Simulation summary

[AM05] (10-10)-oriented Sn2NiPd surface (P-3m1), 13.9 Å film (remark: doubtful: it includes the strain energy of another functional's geometry): surface energy σ = 1.20 J/m²
[SevenNet-0 (machine-learned potential)] PtVB (Cmcm): volume per atom = 11.5 Å^3/atom
[r²SCAN+rVV10] Al5NiIrRu3 (P4mm), Pt incorporated on the Ni sublattice, 1 in 4: substitution energy E_sub = -0.93 eV
[HSE06] SnPbSi4CGe5 (R3) (remark: doubtful: it includes the strain energy of another functional's geometry): E_f = 0.32 eV atom⁻¹
[PBEsol] AgNa5As2S8 (Pm): calculated energy gap = 1.56 eV
[r2SCAN] PtFeHf2Sb2 (I-42d), neutral Pt on the Sb site, 24-atom cell, from the pure elements: formation enthalpy = 1.44 eV
[r2SCAN] (100)-oriented Al4Mo surface (I4/m), 13.1 Å film: surface energy σ = 1.94 J/m²
[SCAN] (100)-oriented Ga2SbS4 surface (I4/m), 14.4 Å film: work function φ = 5.73 eV